First-principles data

compound, space group, system, functional, remark, result
NiSi2, Fm-3m, "Li migration by the vacancy mechanism, on Si's site, paired with a vacancy of Si", RPBE on r²SCAN geometries, not checked against measurements; an upper bound; activation energies built on it missed their lab check, "3D migration barrier 1.24 eV; maximum saddle-point energy of the dopant-moving jumps, with the lowest dopant–vacancy pair as zero 0.60 eV"
free-standing (001) slab of polar orthorhombic (Pca21) Hf0.5Zr0.5O2 with 6 cation layers, -, "polar axis c, Hf and Zr in alternate planes, at +1.5% biaxial strain, bare, faces named by its polarization as cut", r²SCAN+rVV10, "this method missed its lab check; the film left that phase as it relaxed, and what it became depends on the search", relative change in interlayer spacing from the bulk value for cation layers 1 and 2 (layer 1 at the positive face of the polarisation) 4.6 %; relative change in interlayer spacing from the bulk value for cation layers 2 and 3 (layer 1 at the positive face of the polarisation) 3.4 %; relative change in interlayer spacing from the bulk value for cation layers 3 and 4 (layer 1 at the positive face of the polarisation) 3.7 %; relative change in interlayer spacing from the bulk value for cation layers 4 and 5 (layer 1 at the positive face of the polarisation) 3.4 %; relative change in interlayer spacing from the bulk value for cation layers 5 and 6 (layer 1 at the positive face of the polarisation) 4.6 %
an extra Mo atom in amorphous La2O3, -, "charge +1, mean over cells", DFT (r2SCAN), a learned potential made the glass, Bader charge of Mo at the start of migration 0.98 e; M_tot (initial state of migration) 3 μB; nearest-neighbour distance of Mo in the initial state of migration 2.10 Å; host strain energy at the start of the migration path 1.06 eV
monoclinic HfO2, P21/c, "Ca on Hf's site next to N on O's site, charge 0, spin 1/2, on the O site with 3 Hf at a mean 2.08 Å, about C1 symmetry, nucleus: Ca with 6 O at 2.18 to 2.38 Å and 1 N at 2.43 Å, part of the defect, 2.43 Å from the atom with the most spin", hybrid DFT (HSE06), the isotropic part lacks core polarization, ⁴³Ca Fermi-contact hyperfine constant -0.59 MHz; anisotropic ⁴³Ca hyperfine constant b (A∥ = a + 2b) -1.70 MHz
amorphous gallium zinc oxide with an atomic Ga:Zn ratio of 1:1, -, "O atom (bonded to 1 Ga and 3 Zn; 3.04 Å from the defect) at an O vacancy (charge 0; the missing O was bonded to 1 Ga and 2 Zn; nearest metals Ga at 1.5 Å, Zn at 1.6 Å, Zn at 1.7 Å, Zn at 3.5 Å and Zn at 3.6 Å)", DFT (r2SCAN), not checked against measurements; a learned potential made the glass; with the core hole its sign may differ, "O 1s BE shift (initial state only) vs. mean O BE of the defect-free film 0.09 eV; ΔEB(O 1s, initial state) with respect to the same site in the defect-free cell 0.07 eV"
Co(iPr-dad)2 adsorbed on Co/Si-terminated CoSi2(110), -, "iPr-dad: 1,4-diisopropyl-1,4-diazabutadiene", rev-vdW-DF2, this method missed its lab check, "adsorption energy E_ads (negative = bound) -1.64 eV; ΔEf [Co(s), CH4(g), NH3(g), H2(g) reference] 14.38 eV"
beta-Ga2O3, -, "aluminum interstitial (Al_i), q = +3, defect density 1×10²⁰ cm⁻³, without phonon-carrier scattering", PBEsol (partly with r²SCAN force constants) + T-matrix and Boltzmann transport, the same calculation in r2SCAN missed its lab check on dopants that give free carriers; the defect's scattering is probably a little low, average inverse relaxation time for phonon-defect scattering at 1.5 THz (force-constant change ΔK only) 15 ns⁻¹; average inverse relaxation time for phonon-defect scattering at 2 THz (force-constant change ΔK only) 110 ns⁻¹; average inverse relaxation time for phonon-defect scattering at 3 THz (force-constant change ΔK only) 190 ns⁻¹; average inverse relaxation time for phonon-defect scattering at 4 THz (force-constant change ΔK only) 160 ns⁻¹; average inverse relaxation time for phonon-defect scattering at 6 THz (force-constant change ΔK only) 210 ns⁻¹
amorphous indium zinc oxide with an atomic In:Zn ratio of 1:5, -, "Zn atom (bonded to 4 O; 2.58 Å from the defect) at interstitial H (charge +1; as a hydroxyl; nearest metals Zn at 2.2 Å, Zn at 2.3 Å, Zn at 2.4 Å, Zn at 2.5 Å and Zn at 2.6 Å)", DFT (r2SCAN), "not checked against measurements; a learned potential made the glass; without the cell's charged background, about 0.2 eV higher per unit of positive charge; with the core hole its sign may differ", "Zn 1s BE shift (initial state only) vs. mean Zn BE of the defect-free film 0.32 eV; ΔEB(Zn 1s, initial state) with respect to the same site in the defect-free cell 0.13 eV"
monoclinic HfO2(010) between Mo(110) electrodes with 5.6 more O per nm², -, Hf atom (bonded to 6 O at 2.02 to 2.21 Å and 1 H at 2.15 Å; bonded to the added H; 3.2 Å into the monoclinic HfO2(010) from the electrode's outer plane) at H on O's site (1.8 Å into the monoclinic HfO2(010) from the electrode's outer plane) in a stack, PBEsol ΔSCF on r²SCAN geometries, "atoms' shifts narrowly missed their lab check; one small model of the interface; a final state screened by an electron from the metal, up to 1 eV under the poorly screened one; the frozen core made Hf's shifts 21% too large in test molecules", "defect-induced shift in the Hf 4f binding energy of the same atom 0.09 eV; Hf 4f ΔBE, initial-state part (with defect minus without, same atom) 0.34 eV; Hf 4f chemical shift due to final-state effects, relative to the same atom in the defect-free system -0.25 eV"
orthorhombic MoN, "Pnma, No. 62", "P at a vacancy trap on the N sublattice, 6 Mo and 6 N around the phosphorus atom", DFT (r2SCAN), -, q_Bader(P) -0.90 e; phosphorus atomic volume V from Bader partitioning 13.3 Å3
MoO2Cl2 adsorbed on Mo(321) precovered with 5.4 Al per nm², -, 1.11 nm² cell, r²SCAN+rVV10//rev-vdW-DF2, the same calculation in rev-vdW-DF2 missed its lab check on clean surfaces; it may split as it lands; an adsorbed state may be short-lived, adsorption energy relative to that on the clean surface (positive = destabilized) 1.17 eV
"strained SiO2 cluster model Si(OH)2O(SiH2O)2 (ring), Si-O bond of Si(OH)2-O, aqueous cleavage by HF with HCl", -, "associative reaction path, 1 M etchant as a preformed complex, 3 added explicit waters", ωB97M-V/C-PCM//B3LYP-D4, this method missed its lab check, maximum Gibbs energy rise from the reactants or any minimum to a later transition state at 25 °C 63.3 kJ mol⁻¹; log10 of the pseudo-first-order Eyring rate constant per bond in s⁻¹ at 25 °C and 1 mol/L preassociated etchant 1.7
the aqueous oxidation of the Si-Si bond of SiH2(OH)-SiH3 (a cluster model of silicon) by H2O2 with F⁻, -, "3 further explicit waters, etchant at 1 mol/L, its parts already together, multistep oxidation", ωB97M-V/SMD//B3LYP-D4, this method missed its lab check; the vibrations don't confirm a saddle, electronic energy of the first transition state (Si–O bond formation with hydrogen transfer) with respect to the isolated reactants 12.3 kJ mol⁻¹
SiH3SiH2 adsorbed on the Si-terminated Mo3Si(110) surface pre-covered by 8.9 Cl nm⁻², -, 1.35 nm² of surface per periodic cell, rev-vdW-DF2, "this method missed its lab check on clean surfaces; the layer rearranges into a higher form than its reference, and a lower one may exist", "formation energy (reference species: SiH4(g), H2(g)) 0.64 eV"
aqueous equilibrium [Ag(SO4)(H2O)3]⁻ ⇌ [Ag(SO4)(OH)]²⁻ + 2 H2O + H⁺, -, "ligand, in any protonation state: sulfate", LC-ωPBE-D3(BJ)/SMD//B3LYP-D4 with no outer waters and a literature proton hydration energy, the same calculation in ωB97M-V/SMD missed its lab check; the method's mean absolute error on like measurements is 4.1 log units; a structure keeps a stray imaginary mode, pKa (25 °C) 12.3
"hydroxylated α-cristobalite SiO2(101) (single silanols, 4.9 OH/nm²)", -, "band of the Si-O stretch of OH bonded to Si (the lower in wavenumber of 2 such; one mode per cell) at the reacting site after the step O-H* + Hf(MeCp)2Me(OMe) → O-Hf(MeCp)2(OMe)* + CH4, cell covering 1.6 square nanometres", DFT (PBEsol), "not checked against measurements; another conformer than in r2SCAN+rVV10; the product may have lower forms; rough, from few k-points", "absolute IR intensity A per cell (E ∥ surface, both directions summed) 16 km/mol"
amorphous In-Ga-Zn-O (In:Ga:Zn = 1:1:2), -, "Zn atom (bonded to 4 O; 3.39 Å from the defect) at an O vacancy holding two H (charge 0; as two H on metals; the missing O was bonded to 1 In, 1 Ga and 2 Zn; nearest metals In at 2.1 Å, Zn at 2.1 Å, Zn at 2.1 Å, Ga at 2.5 Å and Zn at 3.4 Å)", HSE06 on r²SCAN geometries, such values missed their lab check; a learned potential made the glass, ⁶⁷Zn quadrupole coupling C_Q (eQV_zz/h) -28.9 MHz
the gas-phase ligand exchange Ti(CH3CH(CH3)O)4 + Al(CH3)3 → Ti(CH3CH(CH3)O)3(CH3) + Al(CH3CH(CH3)O)(CH3)2, -, -, collision-limit rate theory on PBE0-D3(BJ)//ωB97X-D3(BJ), "not checked against measurements; no saddle was found, and the real rate may be far lower; the pair may be trapped as a complex", log10 of an upper limit on the rate constant (cm³ molecule⁻¹ s⁻¹) at 100 °C in the high-pressure limit -10.4; log10 of an upper limit on the rate constant (cm³ molecule⁻¹ s⁻¹) at 200 °C in the high-pressure limit -10.0; log10 of an upper limit on the rate constant (cm³ molecule⁻¹ s⁻¹) at 300 °C in the high-pressure limit -9.8; log10 of an upper limit on the rate constant (cm³ molecule⁻¹ s⁻¹) at 400 °C in the high-pressure limit -9.6
"missing oxygen atom in amorphous In-Ga-Zn oxide with In, Ga and Zn in the atomic ratio 1:2:1", -, S3 (171-atom structural model), HSE06 + transition-state theory with r²SCAN prefactors, a learned potential made the glass; not checked against measurements; corrected for the glass's own relaxation, "log10 of the diffusion pre-exponential factor D0 in cm²/s, charge state +2, 100 to 400 °C -2.5"
first transition state in the aqueous oxidation of the Si-C bond of Si(OH)F2-CH2SiH3 (a cluster model of SiC or SiCO) by peracetic acid, -, "3 further explicit waters, etchant at 1 mol/L, multistep oxidation; at this point: Si-O forms and H transfer", ωB97M-V/SMD//B3LYP-D4, -, Wiberg index of the scissile Si–C bond to the leaving group 0.77; IAO charge on the central Si atom 1.89 e; q_IAO(leaving C) -1.13 e; Wiberg bond index of the forming Si–O bond 0.28
"Hf(NMe2)4 adsorbed on bare diamond(100), with symmetric dimers (2×1)", -, "coverage 0.99 per nm², reacted: split into HfC8H23N4 (on C) and H (on C), 1 C-H bond opened", RPBE-D3//r²SCAN+rVV10, the same calculation in r2SCAN+rVV10 missed its lab check; other products may be lower, reactive adsorption energy E_ads vs. gas-phase adsorbate (more negative = stronger binding) -5.80 eV
"Ta(CH3O)2(NH2)3 + NH3 → Ta(CH3O)(NH2)4 + CH3OH TS (protolysis, gas phase)", -, on the singlet potential energy surface, ωB97X-D3(BJ), -, Ta-O distance (breaking bond) 2.25 Å; bond order (Mayer) of the Ta–O bond undergoing cleavage 0.45; H-N distance (breaking bond) 1.36 Å; bond order (Mayer) of the H–N bond undergoing cleavage 0.41; incipient Ta–N bond distance 2.21 Å; Mayer's bond order for the nascent tantalum-nitrogen bond 0.69
shorted thin-film capacitor of wurtzite-structured Al0.67Sc0.33N(0001) with Si-terminated NiSi2(111) as top and bottom electrodes, -, "8 cation planes thick, ordered alloy with zigzag chains of the rarer cation, fluorite-type NiSi2 strained to fit the film, abrupt single-domain model, polarized from bottom to top, with one N vacancy in the outermost layer at the top interface, one per 83 Å², neutral cell, planes counted from the interface that the polarization points away from", r²SCAN+rVV10, not checked against measurements, average cation charge from Bader analysis in cation layer 1 2.22 e; average cation charge from Bader analysis in cation layer 2 2.23 e; average cation charge from Bader analysis in cation layer 3 2.23 e; average cation charge from Bader analysis in cation layer 4 2.23 e; average cation charge from Bader analysis in cation layer 5 2.23 e; average cation charge from Bader analysis in cation layer 6 2.22 e
monoclinic ZrO2, -, "nitrogen substituting for oxygen complexed with calcium substituting for zirconium (N_O–Ca_Zr), charge +2, spin 1/2, on the O site with 3 Zr at a mean 2.09 Å, about C1 symmetry, nucleus: Zr with 7 O at 2.04 to 2.49 Å, 3.41 Å from the atom with the most spin", PBEsol on HSE06 geometries, the isotropic part lacks core polarization, anisotropic component (A∥ − A_iso)/2 of the ⁹¹Zr hyperfine tensor -1.79 MHz